Computed values

## La₂AsO₂ in I4/mmm, tetragonal
r²SCAN results
electric field gradient (EFG) Vzz at lanthanum nuclei: 4.05 ×10²¹ V/m²
ηQ(La): 0.00
modulus of the lanthanum nuclear quadrupole coupling e²Qq/h: 20.2 MHz
frequency of the uppermost La NQR line: 4.32 MHz
electric field gradient (EFG) Vzz at arsenic nuclei: -26.5 ×10²¹ V/m²
ηQ(As): 0.00

## Pb₄HgCl₈ in C2/m, monoclinic
r2SCAN+rVV10 results
E above hull: 105 meV per atom
atomization energy per atom: 3.07 eV/atom
ρ_calc: 5.36 g/cm3
heat of formation with spin-orbit effects included: -1.144 eV/atom

## Rb₂NpPuSe₄ in P2/m, monoclinic
r2SCAN+rVV10 results
depth of the opposite-spin VBM below the overall VBM: 1.74 eV
absolute difference between majority- and minority-spin CBM energies: 0.98 eV

## CeMgSi₂ in I4₁/amd, tetragonal
r²SCAN results
normalized volume derivative of the magnetic moment, (V/M)(dM/dV): 0.95
hydrostatic bulk modulus: 70.3 GPa

## Pb₃O₂(SO₄) in Cmcm, orthorhombic
r2SCAN+rVV10 results
E above hull: 49 meV per atom
atomization energy per atom: 4.41 eV/atom
ρ_calc: 7.11 g/cm3
heat of formation with spin-orbit effects included: -1.378 eV/atom
experiment: Pb3O2(SO4) (P21/m): formation enthalpy = -1373.1 kJ/mol (298 K); Pb3O2(SO4) (β, monoclinic, P21/m): density = 7.59 g/cm³

## Ti₃TaRu₄ in I4/mmm, tetragonal
r²SCAN results
unscreened free-electron (Drude) plasma energy: 4.43 eV
lowest plasmon energy ħω_pl: 10.60 eV
solar absorptance of an opaque sample: 44 %
visible light transmittance of a 10 nm film: 12 %
hyperbolic bandwidth: 0.00 eV
mean interband ε″ (800–2500 nm): 26

## TlTi₂Cl₆ in C2/m, monoclinic
r2SCAN+U+rVV10 results
magnetization M: 0.33 Bohr magnetons per atom

## Ba₉Ge₄O in I4/m, tetragonal
r²SCAN results
bulk modulus K: 27 GPa

## CaPtPb in Pnma, orthorhombic
r²SCAN results
⟨q_Bader⟩(Ca): 1.42 e
⟨q_Bader⟩(Pt): -1.43 e
⟨q_Bader⟩(Pb): 0.01 e

## Nb₂MoIn in P4/mmm, tetragonal
r²SCAN results
modulus of the molybdenum nuclear quadrupole coupling e²Qq/h: 4.25 MHz
frequency of the uppermost Mo NQR line: 1.27 MHz
electric field gradient (EFG) Vzz at indium nuclei: -3.27 ×10²¹ V/m²
ηQ(In): 0.00
modulus of the indium nuclear quadrupole coupling e²Qq/h: 61.1 MHz
frequency of the uppermost In NQR line: 10.2 MHz

## FeCo₂Pt in I4/mmm, tetragonal
r2SCAN + SOC results
MAE/V: 1.16 MJ/m³
E_MAE: 0.12 meV per magnetic atom
μ₀H_a: 1.7 T
hardness parameter κ: 0.71
BH_max limit: 576 kJ/m³
net spin magnetization: 1.70 T

## La₅Bi₄Se in Immm, orthorhombic
r2SCAN+rVV10 results
⟨q_Bader⟩(La): 1.56 e
⟨q_Bader⟩(Bi): -1.58 e
⟨q_Bader⟩(Se): -1.44 e

## CsTlSiTe₂S in C2/m, monoclinic
r2SCAN+rVV10 shifted to the HSE06 gap results
theoretical absorption onset energy minus bandgap: 0.20 eV
photon energy hν at the 10 per micron onset of direct absorption: 2.93 eV
absorption coefficient at 589 nm from direct transitions: 0.00 per μm
ideal solar conversion efficiency of a 0.5 micron thick PV cell without phonon-assisted absorption: 10.8 %

## Na₂Cu₂Si₄O₁₁·2H₂O in P1̄, triclinic
r²SCAN results
linear pressure coefficient of Eg: 10.4 meV/GPa
theoretical change in band gap per unit volumetric strain: -0.69 eV
theoretical direct-gap volume deformation potential aV: -0.62 eV
normalized volume derivative of the magnetic moment, (V/M)(dM/dV): -0.01
hydrostatic bulk modulus: 66.1 GPa

## ScHfPtZn in F4̄3m, cubic
r²SCAN results
CIELAB lightness L*: 66
colour parameter a*: 15
b*: 2
C* value in CIELAB color space: 15

## Ni₁₂SiAs₃ in P4/mmm, tetragonal
r²SCAN results
As 4p electron count per atom (filled states): 3.7
normalized first moment of the occupied As 4p projected density of states about EF: -5.94 eV

## Cs3Pb2I5Br2 in I4/mmm
r2SCAN+rVV10 results
occupied I 5p band center relative to the valence band maximum: -1.75 eV
Br 4p electron count per atom (filled states): 5.6
occupied Br 4p band center relative to the valence band maximum: -1.81 eV

## CaZn₃ in Pnma, orthorhombic
r²SCAN results
hyperbolic bandwidth: 0.00 eV
mean interband ε″ (800–2500 nm): 46

## CuInTeS in I2₁2₁2₁, orthorhombic
r2SCAN+rVV10 shifted to the HSE06 gap results
na(589 nm): 3.57
refractive index along the b axis at 589 nm: 3.57
index of refraction along c at a wavelength of 589 nm: 3.33

## half-Heusler LiInSn in F4̄3m, cubic
r²SCAN results
DOS at the Fermi level (SOC included): 0.05 per eV per atom

## C₁₄H₁₀ClNO₃S in P1̄, triclinic
r2SCAN+rVV10 results
electric field gradient (EFG) Vzz at nitrogen nuclei: -9.36 ×10²¹ V/m²
ηQ(N): 0.17
modulus of the nitrogen nuclear quadrupole coupling e²Qq/h: 4.63 MHz
frequency of the uppermost N NQR line: 3.67 MHz
electric field gradient (EFG) Vzz at sulfur nuclei: 6.00 ×10²¹ V/m²
ηQ(S): 0.14

## LaPaSe₄ in P4/mmm, tetragonal
r2SCAN+rVV10 results
Se 4p electron count per atom (filled states): 4.4
occupied Se 4p band center relative to the valence band maximum: -2.83 eV

## NbW₆Mo in P4/mmm, tetragonal
r²SCAN results
⟨q_Bader⟩(Nb): 0.84 e
⟨q_Bader⟩(W): -0.17 e
⟨q_Bader⟩(Mo): 0.16 e

## La₃AuTe₂ in C2/m, monoclinic
r2SCAN+rVV10 results
average volume of lanthanum atoms by Bader partitioning: 24.3 Å^3
average volume of gold atoms by Bader partitioning: 38.6 Å^3
average volume of tellurium atoms by Bader partitioning: 42.0 Å^3

## Mg₂RhBi₅ in Cmcm, orthorhombic
r2SCAN+rVV10 results
real relative permittivity (n² − k²) at 633 nm: -6.0
ε2 at 633 nm: 27

## Mn₂TaGe in I4/mmm, tetragonal
r²SCAN results
Mn 3d electron count per atom (filled states): 5.6
normalized first moment of the occupied Mn 3d projected density of states about EF: -2.92 eV
Ta 5d electron count per atom (filled states): 4.4
normalized first moment of the occupied Ta 5d projected density of states about EF: -2.47 eV
Ge 4s electron count per atom (filled states): 1.4
normalized first moment of the occupied Ge 4s projected density of states about EF: -9.77 eV

## BaZrS₃ in Pm3̄m, cubic
r2SCAN+rVV10 results
E above hull: 36 meV per atom
atomization energy per atom: 5.61 eV/atom
ρ_calc: 4.28 g/cm3

## FeCo₂Ir in P4/mmm, tetragonal
r²SCAN results
magnetic moment at the Fe site: 3.16 μ_B
magnetic moment at the Co site: 2.12 μ_B
magnetic moment at the Ir site: 0.82 μ_B

## Tl₃Ce₂CrSe₆ in C2/m, monoclinic
r2SCAN+rVV10 results
magnetic moment at the Ce site: 0.98 μ_B
magnetic moment at the Cr site: 3.06 μ_B

## Bi4SeS2 in R-3m
r2SCAN+rVV10 results
Bi 6s contribution to N(EF) in states per eV per Bi atom: 0.004
Bi 6p contribution to N(EF) in states per eV per Bi atom: 0.16
Se 4p contribution to N(EF) in states per eV per Se atom: 0.017
S 3p contribution to N(EF) in states per eV per S atom: 0.027

## Sr₂Pt₄Bi₃Sb in P4̄m2, tetragonal
r2SCAN+rVV10 results
Pt 5d electron count per atom (filled states): 9.2
normalized first moment of the occupied Pt 5d projected density of states about EF: -3.29 eV
Bi 6s electron count per atom (filled states): 1.8
normalized first moment of the occupied Bi 6s projected density of states about EF: -11.48 eV
Bi 6p electron count per atom (filled states): 3.5
normalized first moment of the occupied Bi 6p projected density of states about EF: -3.70 eV

## C5H9N2O8Y in C2221
r2SCAN+rVV10 results
E(VB) − E(VB−1): 0.01 eV